Computed values

Calculations on Cu5 Ni3 Pt2 (C2/m) (uniaxial strain ε = -1.5% along [100]) with PBE (remark: doubtful) yield an electronic DOS in a window of about ±0.2 eV centered on the Fermi energy of 0.645 states/eV per atom.